Calculated properties

Within HSE06-D3//r2SCAN+rVV10, AlMe2Cl adsorbed on hydroxylated monoclinic HfO2(-111), with 2.3 terminal OH, 2.3 bridging OH and 2.3 H2O per nm² (intact molecule, surface coverage 0.76 nm^-2) (remark: not checked against measurements; counts from the monomer, though the vapour can be largely dimers; a bond of the surface opens) is found to have an adsorbate binding energy Eb (more negative = stronger binding) of -2.33 eV.

An ordered monolayer of the thiol C11H25NS (R-SH → RS* + ½ H2, R = 11-aminoundecyl) on bare Ru(0001) (3.97 molecules per nm², 1 per cell) was studied in BEEF-vdW on rev-vdW-DF2 geometries (remark: this kind of calculation missed its lab check; such changes were mostly too negative), where its work function change upon coating equals -2.94 eV.

C segregated to the Σ11 (332)[1-10] symmetric tilt GB in face-centred cubic Cu (interstitial occupancy, solute areal density of 3.34×10¹⁴ cm⁻²) was studied in PBEsol + Landauer transport (remark: the same calculation in r2SCAN missed its lab check on pure metals' clean boundaries; may not be converged), where its ΔRA relative to the clean boundary equals 0.182 fΩ m², its resistance-area product equals 0.364 fΩ m², its electron reflection coefficient R (mean) equals 29.0 % and its G/A (Landauer) equals 0.7968 ×10¹⁵ S/m².

Within DFT-PBEsol, the Σ9 (221)[1-10] symmetric tilt grain boundary in CsCl-type RuAl (remark: not checked against measurements) is found to have a γGB of 1.556 J m⁻².

Within ωB97X-D3(BJ), gaseous W(SiH2Cl)Cl4 is found to have a dipole moment μ of 2.47 D.

Within r2SCAN with semicore states, an O atom (bonded to 1 Ga and 2 Zn at 1.83 to 1.94 Å) in amorphous InGaZnO₄ with a low mass density of 5.53 g cm⁻³ (pristine structure from quench run 6) (remark: such values missed their lab check; a learned potential made the glass) is found to have a ¹⁷O NMR quadrupolar coupling parameter C_Q of 4.51 MHz.

the first intermediate in the aqueous cleavage of the Sn-O bond of Sn(OH)3-OSn(OH)3 (a cluster model of SnO2) by HF2⁻ with NH4⁺ (3 further explicit waters, etchant at 1 mol/L, its parts already together, a path on which the metal first binds the new group; at this point: with the bond whole and a new group other than water on the metal) was studied in B3LYP-D4/C-PCM, where its Sn–O(leaving group) distance equals 2.105 angstrom, its new Sn–F bond length equals 2.008 angstrom and its angle between the newly formed bond and the leaving-group bond equals 88 degrees.

Within transition-state theory on r2SCAN+rVV10, the reaction [C4H10O3P]* + Mo(PhEt)2 → [C4H10O3P]Mo(PhEt)* + PhEt (Mo(PhEt)2 = bis(ethylbenzene)molybdenum) at a full inhibitor layer of butylphosphonic acid (bound by BuPO3H2 → PC4H10O3* + ½ H2; 5.9 per nm²) on clean Mo(110) surface (1.54 nm² supercell, gas pressure 10 Pa) (remark: not checked against measurements; a structure isn't fully relaxed; from a constrained structure, not a true saddle; the final products' energy is unknown; with estimated vibrations) is found to have a log10 of the site-normalised net rate (s⁻¹) at 150 °C, parallel reactions not considered of -85.4, a log10 of the site-normalised net rate (s⁻¹) at 250 °C, parallel reactions not considered of -69.5 and a log10 of the site-normalised net rate (s⁻¹) at 350 °C, parallel reactions not considered of -58.7.

Within optB88-vdW//rev-vdW-DF2, the formation of SiH₃SiH₂* and HCl* from Si₂H₆* and Cl* on the Si-terminated (021) surface of C49-TiSi₂ (lattice constants a < c < b) (remark: the same calculation in rev-vdW-DF2 missed its lab check; DFT didn't follow the whole path) is found to have an activation energy relative to the separately adsorbed reactants of 0.99 eV.

An In atom (bonded to 5 O and 1 H; to 6 O without the defect; 2.02 Å from the defect) at an O vacancy holding two H (charge 0; as two H on metals; the missing O was bonded to 3 In and 1 Zn; nearest metals Zn at 1.9 Å, In at 2.1 Å, In at 2.2 Å, In at 2.7 Å and Zn at 3.2 Å) in amorphous InZnO_x (In/Zn = 1/1) was studied in HSE06 on r2SCAN geometries (remark: such values missed their lab check, which had only other elements; a learned potential made the glass), where its C_Q(¹¹⁵In) equals -148 MHz.

Within hybrid DFT (HSE06), O vacancy near the amorphous HfO₂/amorphous InGaZnO₄ interface (4.0 Å from interface 1 in a-InGaZnO₄, coordinated by 3 Ga) (remark: one site in one model; shallow levels aren't counted; includes a wider rearrangement of the stack; a lower structure may be missing) is found to have an equilibrium charge state over the entire bandgap of amorphous InGaZnO₄ of 2 e.

A Zn atom (bonded to 4 O at 1.94 to 2.09 Å) in amorphous In-Ga-Zn oxide (In:Ga:Zn = 2:2:1) (defect-free, quenched sample 4) was studied in HSE06 on r2SCAN geometries (remark: such values missed their lab check; a learned potential made the glass), where its C_Q(⁶⁷Zn) equals -22.7 MHz.

Within LAK, CaPd₂Al₃ (space group P6/mmm) (r2SCAN-relaxed structure) is found to have an average Fermi velocity of 6.52 ×10⁵ m/s.

A C atom (bonded to 3 H and C; 0.9 Å above the adsorbate-free surface's top heavy atom) of intact adsorbed iPrOH on dried a-SiO₂ slab with a free OH coverage of 1.4 nm⁻² and strained Si exposed at the surface (surface coverage 0.69 nm⁻²) was studied in r2SCAN+rVV10 (remark: one small patch, and a learned potential made the glass; the surface is metastable, as it has a lower form; at best metastable, as a reacted form is lower), where its carbon–hydrogen bond length equals 1.09 angstrom and its length of the C–C bond equals 1.51 angstrom.

O on C's site next to O on C's site in 4H-SiC (space group P63mc) (4H polytype, charge 0, C1 symmetry) was studied in DFT (r2SCAN), where its ⟨d(O–Si)⟩ (2 neighbors, defect O with the smaller minimum O–Si distance) equals 1.689 angstrom, its ⟨d(O–Si)⟩ (2 neighbors, defect O with the larger minimum O–Si distance) equals 1.809 angstrom and its net μ_spin equals 0 Bohr magnetons.

Within DFT (r2SCAN), a free-standing 0.7 nm thick (001) film of Ni2Si (space group Pnma) (12 atomic layers, both faces Ni-terminated and cut 0.64 Å above the next Si layer) is found to have a N(EF) of 0.450 states/(eV atom).

The reaction N-AlMe(OiPr)* + N → N-Al(OiPr)(CH2)* + NH (hydrogen abstraction by a radical; following N-H* + AlMe2(OiPr) → N-AlMe(OiPr)* + CH4; the grafted Al is bonded to one N and one NH2 of the surface) on (NH₂ + H)/AlN(10-10) at a coverage of one NH₂ on each surface Al and one H on each surface N (in-plane supercell area of 0.93 nm²) was studied in HSE06-D3(BJ)//r2SCAN+rVV10 (remark: not checked against measurements; no other adsorption site was searched), where its E(pre-reaction complex) − E(surface) − E(gas-phase reactant) equals -0.12 eV.

a layer of atomic O on the Al/Sc-terminated Al3Sc(111) surface (O areal density 4.6 atoms nm⁻²) was studied in BEEF-vdW on rescaled rev-vdW-DF2 geometries (remark: the same calculation in rev-vdW-DF2 missed its lab check on pure metals), where its mean adsorption energy per O atom (O taken from gaseous H2O minus H2, negative if exothermic) equals -2.24 eV.

the gas-phase dissociation Nb(NtBu)H → Nb(NtBu) + H was studied in CCSD(T)//ωB97X-D3(BJ) (remark: not checked against measurements; some of this molecule's thresholds have a large triples correction), where its 0 K bond dissociation energy equals 2.85 eV.

Within r2SCAN+rVV10, the reaction AlBr* + F* + HBr(g) → AlBr2* + HF(g) at a top Al atom (originally bonded to 4 F and 2 O) on amorphous-state AlOF (after surface restructuring, in a cell of 1.39 nm²) (remark: not checked against measurements; a state may be metastable; one site of one small amorphous model) is found to have a ΔE of ligand uptake of 0.54 eV.

Within PBE0-D3(BJ) on r2SCAN+rVV10 geometries, the reaction Si-H + HF → Si-F + H2 of one molecule with one Si-H bond in hydrogenated amorphous silicon carbonitride (a-SiCN:H, 21 at.% H, Si₄₆N₃₂C₂₆H₂₈ cell) (at one 1.49 Å bond picked as typical, with the attacked Si bonded to H at 1.49, N at 1.81, C at 1.94 and C at 2.13 Å, and the leaving H to 1 Si) (remark: the glass is a bond-switching model; this glass's gap and easiest reactions may be those of defects) is found to have a calculated Eg(Γ) before the molecule arrives of 3.17 eV, a calculated Γ-point band gap of the supercell in the pre-reaction complex of 3.06 eV, a calculated E_LUMO − E_HOMO at Γ for the TS cell of 2.99 eV and a calculated Γ-point band gap of the product supercell of 3.16 eV.

Interstitial Ta in rhombohedral molybdenum disulfide was studied in hybrid DFT (HSE06) (remark: a lower state may be missing; a less sure level; this method missed its lab check on levels), where its PL FWHM (300 K, electron capture, initial charge +3) equals 0.17 eV.

Within HSE06 on r2SCAN geometries, an O atom (bonded to 2 In, 1 Ga and 1 Zn; 3.23 Å from the defect) at an O vacancy holding two H (charge +2; as one H on metal and a hydroxyl; the missing O was bonded to 2 In, 1 Ga and 1 Zn; nearest metals Ga at 1.7 Å, In at 2.2 Å, Zn at 2.6 Å, In at 2.7 Å and Ga at 3.7 Å) in a-InGaZnO (In:Ga:Zn = 1:3:2) (remark: such values missed their lab check; a learned potential made the glass) is found to have a ¹⁷O NMR quadrupolar coupling parameter C_Q of -2.86 MHz.

Within scalar-relativistic LDA, a two-atom system of uncharged Fe and Hf in free space (energy: CM frame, scattering: classical, potential: repulsive part, state: lowest found) (remark: not checked against measurements) is found to have a σm at 100 eV of 3.72 Å², a σm at 300 eV of 2.52 Å², a σm at 1000 eV of 1.50 Å² and a σm at 3000 eV of 0.835 Å².